{"compound": "O(2×2)/Ru(0001) surface with hcp-site O at 1/4 ML coverage", "system": "C atom (bonded to 2 H, N and C; C-N 1.46 Å, C-C 1.53 Å; one of 5 alike) of intact adsorbed Hf(NEt2)4, coverage 0.57 per nm²", "method": "PBEsol ΔSCF on r2SCAN+rVV10 geometries", "remark": "not checked against measurements; a charge-transfer final state, so the main line may lie higher", "core-level C 1s binding-energy shift (relative to C bonded to 2 H, N and C in gaseous Hf(NEt2)4, a mean over 8 such atoms, after adding the adsorbate-free surface's work function) [eV]": 0.09}
{"compound": "diamond cubic silicon", "space_group": "Fd-3m", "system": "complex of S at a substitutional site and Se at a substitutional site, charge +1, spin 1/2, about C3v symmetry, nucleus: S with 3 Si at 2.29 Å, part of the defect, 2.29 Å from the atom with the most spin", "method": "hybrid DFT (HSE06)", "remark": "probably depends on the cell's size; sensitive to the k-mesh", "³³S quadrupolar coupling constant C_Q [MHz]": 30.5, "electric field gradient asymmetry parameter": 0.00, "Voronoi atomic spin population ρ [electrons]": 0.021, "site-projected net spin of s character (PAW sphere) [electrons]": 0.021, "atomic p spin population ρ_p (PAW sphere) [electrons]": -0.007, "d-orbital spin population in the atom's PAW sphere [electrons]": 0.002}
{"compound": "zinc-blende indium arsenide", "system": "substitutional Br impurity at the As site, charge +2, no free-carrier scattering, 1e20 defects/cm³", "method": "PBEsol (partly with r2SCAN force constants) + T-matrix and Boltzmann transport", "remark": "the same calculation in r2SCAN missed its lab check on dopants that give free carriers; the defect's scattering is probably a little low; the host's gap nearly or wholly closes in this functional", "mean defect-induced phonon scattering rate at 0.5 THz [ns⁻¹]": 0.20, "mean defect-induced phonon scattering rate at 1 THz [ns⁻¹]": 9.7, "mean defect-induced phonon scattering rate at 1.5 THz [ns⁻¹]": 44, "mean defect-induced phonon scattering rate at 2 THz [ns⁻¹]": 27}
{"compound": "the gas-phase oxidative addition Ru(cod)(CO)2 + SiH2Cl2 → RuH(SiHCl2)(cod)(CO)2", "system": "cod: 1,5-cyclooctadiene", "method": "ωB97X-D3(BJ)", "singlet TS entropy relative to isolated reactants (T = 298 K, p = 1 bar) [J/(mol K)]": -172.3, "zero-point vibrational energy contribution to the enthalpy of activation from separated reactants along the singlet path [kJ/mol]": 0.7}
{"compound": "O-vacancy defect with NH added, near the a-HfO2/a-In2O3 heterointerface", "system": "5.4 Å into the amorphous HfO2 from interface 1", "method": "HISS", "remark": "one site in one model; a nearby site is lower; a lower state of another sort isn't counted; a lower structure may be missing; the passivant doesn't stay bonded at the defect; includes a wider rearrangement of the stack; an unsure charge correction; its depth differs with its charge; not checked against measurements", "energy released on binding a free NH radical with the Fermi level at the top of the amorphous In2O3 valence band [eV]": 10.89, "binding energy relative to an isolated NH radical (positive if bound) with the Fermi level at midgap of amorphous In2O3 [eV]": 4.97}
{"compound": "intermediate 2 of the Si(OSiH3)(OH)2-OSiH3 + HF2⁻ reaction in water (Si–O scission, cluster model of SiO2)", "system": "4 further explicit waters, etchant at 1 mol/L, associative path; at this point: adduct", "method": "ωB97M-V/SMD//B3LYP-D4", "Si-O WBO (bond to leaving group)": 0.41, "IAO-derived charge of the silicon center [e]": 1.91, "IAO charge q(O) of the leaving atom [e]": -0.89, "Wiberg bond order (WBO) of the new silicon–fluorine bond": 0.50}
{"compound": "Na+Sc co-substituted rocksalt ZnO (cation-site fractions: 25% Na, 25% Sc)", "system": "stress-free, one quasi-random Zn24Na12Sc12O48 cell", "method": "DFT (r2SCAN)", "remark": "not checked against measurements", "unit-cell dimension a [Å]": 4.388}
{"compound": "4H-silicon carbide", "system": "substitutional Pt impurity at the C site, 4H polytype, quasi-cubic (k) C site, charge +2", "method": "PBEsol (partly with r2SCAN force constants) + T-matrix", "remark": "not checked against measurements; the defect's scattering is probably a little low; a charged defect's resonance can depend on the cell's size; from a small supercell, whose images affect the defect strongly", "lowest resonance frequency in phonon scattering from the phase shifts, including broad resonances [THz]": 1.8}
{"compound": "non-crystalline Ga-Zn oxide of metal composition Ga:Zn = 1:2", "system": "O atom (bonded to 1 Ga and 2 Zn; 3.43 Å from the defect) at interstitial H (charge -1; as a hydroxyl; nearest metals Ga at 2.4 Å, Zn at 2.4 Å, Zn at 2.5 Å, Zn at 2.6 Å and Zn at 2.7 Å)", "method": "DFT (r2SCAN)", "remark": "not checked against measurements; a learned potential made the glass; metals trap two of the electrons, and in HSE06 such forms are almost never as stable as charge +1; without the cell's charged background, about 0.2 eV higher per unit of positive charge; with the core hole its sign may differ", "initial-state chemical shift of the O 1s binding energy from its mean in the defect-free film [eV]": -0.46, "initial-state chemical shift of the O 1s XPS binding energy from the same atom's defect-free value [eV]": 0.16}
{"compound": "HfSiO4", "space_group": "I41/amd", "system": "Y on Hf's site, charge 0, spin 1/2, about C1 symmetry, nucleus: O with 1 Si at 1.64 Å and 2 Hf at 2.14 to 2.26 Å, 2.66 Å from the atom with the most spin", "method": "hybrid DFT (HSE06)", "remark": "the defect's images may have set the spin's place", "atomic p spin population ρ_p (PAW sphere) [electrons]": 0.012}
{"compound": "clean (001)-oriented monoclinic HfO2 surface", "system": "C atom (in C5HF6O2; bonded to O and 2 C) of reacted hexafluoroacetylacetone (enol) (split into C5HF6O2 (on Hf and O) and H (on O)), coverage 0.95 per nm²", "method": "r2SCAN on r2SCAN+rVV10 geometries", "remark": "the surface is metastable, as it has a lower form; other products may be lower", "ground-state q_Bader(C) [e]": 0.54, "q_Bader(C) with the core hole (hole charge included) [e]": -0.49, "Bader electrons gained by the adsorbate upon core-hole creation (overestimates the charge transfer)": 0.23}
{"compound": "(0001)-oriented AlN with OH (θ = 0.75) and H2O (θ = 0.25) on separate top Al atoms, after Br-for-OH substitution at an areal density of 9.0 × 10¹⁴ cm⁻²", "system": "removal of one surface atom as AlBr3(g), 1.00 nm² cell", "method": "RPBE//r2SCAN+rVV10", "remark": "not checked against measurements; a rebuilt layer, which a real surface needn't reach; an upper bound; the polar slab has an unscreened field; the starting surface has a lower form", "energy cost of removal at the easiest site found, with any ligands abstracted from the surface [eV]": 0.80}
{"compound": "ordered Mg0.25Zn0.75Se", "space_group": "P-43m", "system": "substitutional Pd impurity at the Mg site, an ordered alloy", "method": "DFT (r2SCAN)", "remark": "this charge state isn't settled", "minimum Pd–Se interatomic distance in charge state +1 [Å]": 2.51, "Δr(Pd) from the lattice site, q = +1 [Å]": 0.00}
{"compound": "wurtzite-structure AlN containing 12.5 at.% gallium and 12.5 at.% yttrium relative to total cations", "system": "stress-free, one quasi-random Al36Ga6Y6N48 cell, uniform polarization reversal through the layered hexagonal structure", "method": "DFT (LDA)", "switched charge density along c divided by two (P_s) [μC cm⁻²]": 126.1}
{"compound": "shorted metal-ferroelectric-metal structure of Pca2_1 Hf0.5Zr0.5O2(001) with Mo(110) as top and bottom electrodes", "system": "8 cation planes thick, ordered alloy, bcc Mo strained to fit the film, abrupt single-domain model, polarization counted from cubic fluorite, with 1/2 O added and 1/2 H added for each outermost cation at its top interface, polarized toward the top interface", "method": "TASK on r2SCAN+rVV10 geometries", "remark": "not checked against measurements", "out-of-plane electric field in the film (negative when opposite to the polarization) [MV/cm]": -0.4}
{"compound": "homogeneous gas-phase protolytic reaction between SiHCl(OCH3)2 and CH3OH producing SiH(OCH3)3 and HCl", "method": "ωB97X-D3(BJ)", "reaction entropy change ΔS at 298 K and a pressure of 1 bar [J/(mol K)]": -16.4, "ZPE contribution to the enthalpy of reaction [kJ/mol]": -9.7}